Computed values

r²SCAN+rVV10 run on β-Si3N4(0001) with NH2 and NH coverages of 6.0 and 6.0 nm⁻², band of the antisymmetric Si-N stretch of NH bonded to two Si (one mode per cell) at the reacting site before the step Ru(chd)(CO)3 → Ru(chd)(CO)2* + CO (chd = 1,3-cyclohexadiene), in-plane cell area of 1.5 nm² (remark: such values missed their lab check in r2SCAN+rVV10; less sure, as it couples to atoms that were held) finished: harmonic wavenumber = 949 cm-1
r²SCAN+rVV10 run on Li-Ti co-doped h-BN-like GaN (2.08% Li, 4.17% Ti of cation sites), constrained to be planar, fully relaxed, single Ga45Ti2LiN48 SQS (remark: the same calculation in HSE06 missed its lab check) finished: calculated band gap (counting any defect levels) = 1.94 eV
r²SCAN+rVV10 run on amorphous HfO2 surface with OH at an areal density of 6.7 nm⁻², surface O atom (bonded to 2 Hf, and to Zr of the adsorbate; 1.4 Å below the adsorbate-free surface's top heavy atom) beside the adsorbed product of the step O-H* + Zr(NMe2)4 → O-Zr(NMe2)3* + HNMe2, adsorption density 0.84 nm⁻² (remark: one small patch, and a learned potential made the glass; the product may have lower forms) finished: shortest bond length O-Hf = 2.06 Å, longest bond length O-Hf = 2.07 Å, bond length O-Zr (to the adsorbate) = 2.16 Å
DD-r²SCAN run on wurtzite AlN (P63mc), Ga on Al's site next to a vacancy of N, net spin 1 μB at charge 0 and 0 μB at charge -1, in a metastable form at charge 0 (remark: a lower electronic state was found; such barriers missed their lab check, and real ones can be far lower) finished: classical capture barrier from the configuration-coordinate curves (electron capture at charge 0) = 0.18 eV, Marcus capture barrier (electron capture at charge 0) = 0.15 eV